Calculated properties

| compound | symmetry | system | functional | substitutional energy [eV] |
|---|---|---|---|---|
| Sc2YN3 | C2/m | O replacing N (O_N) (site 3 of 4), 1 out of 12 | DFT-PBE | -3.20 |